DFT-HSE06 predicts that Al on La's site in hexagonal La2O3 [P-3m1] (charge -1, spin 1/2, about Cs symmetry, nucleus: La with 7 O at 2.41 to 2.94 Å, with the most spin, mean of 2 alike) (remark: hardly checked against measurements for such a metal; the cell is far too small for this state; the orbital term is left out, and may be large; the isotropic part lacks core polarization) has a ¹³⁹La Fermi contact hyperfine coupling of 19.9 MHz and a lanthanum-139 axial hyperfine parameter b (with A∥ = a + 2b) of 8.81 MHz.